{"compound": "alpha-aluminum oxide", "space_group": "R-3c, rhombohedral", "system": "F at an interstitial site (F(i)), in the q = +1 charge state", "method": "PBEsol", "nearest-neighbor F–Al distance [Å]": 1.82, "k_stretch(F–Al) for the nearest Al [eV/Å²]": 6.7, "F–Al distance to the 2nd nearest Al atom [Å]": 1.91, "F–Al stretching force constant for the 2nd nearest Al atom [eV/Å²]": 2.6, "nearest-neighbor F–O distance [Å]": 2.09, "k_stretch(F–O) for the nearest O [eV/Å²]": 6.5}
{"compound": "HfSiO4", "space_group": "I41/amd", "system": "B on Si's site next to N on O's site, charge -1, spin 1/2, about Cs symmetry, nucleus: Hf with 7 O at 2.11 to 2.36 Å and 1 N at 2.24 Å, 2.24 Å from the atom with the most spin", "method": "HSE06", "remark": "the isotropic part lacks core polarization", "¹⁷⁷Hf HFC principal value Aii (lowest in magnitude) [MHz]": -19.9, "hafnium-177 hyperfine interaction tensor eigenvalue with the middle absolute value [MHz]": -20.3, "largest-magnitude principal value of the ¹⁷⁷Hf hyperfine tensor [MHz]": -21.7}
{"compound": "bare AlN(10-10)", "system": "surface N atom (bonded to 3 Al, and to Si of the adsorbate; 0.1 Å above the adsorbate-free surface's top heavy atom) beside intact adsorbed SiH2I2, coverage 1.08 per nm²", "method": "r2SCAN+rVV10", "remark": "at best metastable, as a reacted form is lower", "minimum N–Al bond length [Å]": 1.93, "longest N–Al bond length [Å]": 1.96, "surface–adsorbate N–Si bond length [Å]": 1.73}
{"compound": "dissociative (e,2e) ionization of gas-phase Ni(CO)3(NH3) to NH3⁺ and neutral Ni(CO)3", "method": "CCSD(T)//ωB97X-D3(BJ)", "remark": "not checked against measurements; some of this molecule's thresholds have a large triples correction", "thermodynamic energy threshold E_thr at 0 K [eV]": 10.95}